Compound	Symmetry	System	Functional	Remark	Result
Ge1 Mn1 Na2 O4	#7	copper replacing manganese (Cu$_{\mathrm{Mn}}$), site fraction 1/4	r2SCAN	-	net spin moment of the cell 15.95 μB; largest spin moment on one atom 4.169 μB
Cd1 Mg1 S2	#33	(010)-oriented surface, d$_{slab}$ = 12.2 Å	HSE06	-	calculated smallest direct gap 3.537 eV
Bi1 Ir2 O6	#162	(11$\bar{2}$0)-oriented surface, d$_{slab}$ = 5.3 Å	r2SCAN	not the ground state	mean distance to the nearest neighbour 1.941 Å; distance between the film's outermost nuclei 4.591 Å; shortest distance between two atoms 1.878 Å
Ga1 In9 Mg2	#123	tin replacing magnesium (Sn$_{\mathrm{Mg}}$), site fraction 1/4	HSE06	-	density of states within about 0.4 eV of the Fermi level 0.386 states/eV per atom
Ag3 Ba2 Mg1 Zn4	#115	neutral silver vacancy (V$_{\mathrm{Ag}}$) (4-fold site), 30-atom host supercell, chemical potentials taken from the elemental phases	LDA	doubtful: it includes the strain energy of another functional's geometry	defect formation energy 1.28 eV
CoPd2Pt2Ni4	Imm2	-	PBEsol+DMFT	-	largest lasting moment of a d shell in the paramagnet 1.657 μB; largest instantaneous moment of a d shell 1.922 μB; mass enhancement of the quasiparticles 2.800
Fe3 Mn1 Pd1 Pt1	#25	-	vdW-DF	-	density of states within about 0.2 eV of the Fermi level 0.782 states/eV per atom; spin polarisation near the Fermi level -51.03 %; largest spin moment on one atom 3.408 μB
Nb1 Ni1 Sn1	#194	zinc replacing tin (Zn$_{\mathrm{Sn}}$), site fraction 1/12	HSE06	-	substitution energy 0.38 eV
Fe1 Mg2 Pd9	#123	neutral iron vacancy (V$_{\mathrm{Fe}}$), periodic cell with 48 atoms	BEEF-vdW	-	density of states within about 0.4 eV of the Fermi level 0.910 states/eV per atom; spin polarisation near the Fermi level -15.93 %; net spin moment of the cell 13.37 μB; largest spin moment on one atom 3.238 μB
Au1 Si1 Y1	#157	silver replacing gold (Ag$_{\mathrm{Au}}$), site fraction 1/9	HSE06	-	density of states within about 0.4 eV of the Fermi level 0.133 states/eV per atom
Ag1 F4 Pd1	#14	-	SevenNet-l3i5 (machine-learned potential)	-	volume 14.5 Å³/atom
CoI2O6	P21	(100) surface, 10.8 Å film	HSE12	doubtful: it includes the strain energy of another functional's geometry	surface energy 0.53 J/m2
Ca3 In3 Mg2	#71	(010)-oriented surface, d$_{slab}$ = 7.4 Å	PBEsol	-	surface energy 0.69 J/m2
Cd6 S2 Se1 Te3	#8	neutral copper at an interstitial site (Cu$_{\mathrm{i}}$), 36-atom host supercell, chemical potentials taken from the elemental phases	PBEsol	-	defect formation energy 1.60 eV
gadolinium pyrogermanate (Gd$_2$Ge$_2$O$_7$)	#12	fluorine replacing oxygen (F$_{\mathrm{O}}$) (site 3 of 3), site fraction 1/21	PBEsol	-	substitution energy 1.25 eV
Mg1 O8 Ta2 Zr1	#3	fluorine replacing oxygen (F$_{\mathrm{O}}$) (site 2 of 4), site fraction 1/16	DD-PBE0	-	calculated widest gap near the Fermi level 4.020 eV; calculated gap between filled and empty levels 1.822 eV; net spin moment of the cell 1 μB; largest spin moment on one atom 0.523 μB
Ge2 Nb1 Ti2	#127	-	AM05	-	density of states within about 0.4 eV of the Fermi level 0.552 states/eV per atom
Pd8AuIn2	C2/m	(110) surface, 7.7 Å film	SG4	-	density of states within about 0.2 eV of the Fermi level 0.661 states/eV per atom
Cu2 Mg1 Sn1 Te4	#111	-	PBEsol	-	elastic constant C44 21.61 GPa; Poisson's ratio (Hill average) 0.345
YRh3Cu2	P6/mmm	neutral O interstitial, 36-atom cell	r2SCAN+rVV10	-	density of states within about 0.4 eV of the Fermi level 0.875 states/eV per atom
Cd6 S2 Se5 Zn1	#160	gallium replacing cadmium (Ga$_{\mathrm{Cd}}$) (site 1 of 6), site fraction 1/24	PBEsol	-	calculated widest gap near the Fermi level 0.375 eV; calculated gap between filled and empty levels 0.000 eV
Zr5Te6	P-3m1	P substituting for Te (site 3 of 3), 1 in 18	HISS	-	density of states within about 0.4 eV of the Fermi level 0.350 states/eV per atom
Na2 O2 Sr1	#164	yttrium replacing strontium (Y$_{\mathrm{Sr}}$), site fraction 1/6	HSE06	-	substitution energy -0.14 eV
Hf1 S3 Te1 Zr1	#10	neutral sulfur-on-tellurium antisite defect (S$_{\mathrm{Te}}$), 24-atom host supercell, chemical potentials taken from the elemental phases	r2SCAN+D3(BJ)	doubtful: it includes the strain energy of another functional's geometry	defect formation energy -1.43 eV
Ga2 Ge4 La3	#12	-	HSE06	-	density of states within about 0.2 eV of the Fermi level 0.349 states/eV per atom
lead dioxide (PbO$_2$)	#62	sodium replacing lead (Na$_{\mathrm{Pb}}$), site fraction 1/8	PBEsol	-	density of states within about 0.4 eV of the Fermi level 0.919 states/eV per atom
Fe13 Ge2 Sn1	#123	-	SCAN+rVV10	-	net moment 2.10 μB/atom
Cl2 I2 Na2 Sn1	#65	-	HSE06	-	energy of mixing from Na2SnI4 and Na2SnCl4 in the Cmmm structure 10.33 meV/atom
Fe1 Li1 O6 Pb2	-	thin (010)-oriented layer, roughly 8 angstroms thick, using the ordered phase's crystallographic axes, outermost lead atoms replaced by tin	LDA	-	work function 5.45 eV
Cr2 Ge1 Se6 V1	#146	-	PBEsol	-	density of states within about 0.4 eV of the Fermi level 0.462 states/eV per atom; spin polarisation near the Fermi level 67.85 %; largest spin moment on one atom 2.685 μB
As1 Nb10 Sn3 Ta2	#47	lead replacing tin (Pb$_{\mathrm{Sn}}$) (next to 10 Nb and 2 Ta), site fraction 1/6	PBEsol	-	density of states within about 0.4 eV of the Fermi level 0.988 states/eV per atom
Cd1 Pd3 Pt1 Zn1	#139	-	r2SCAN	-	volume 15.3 Å³/atom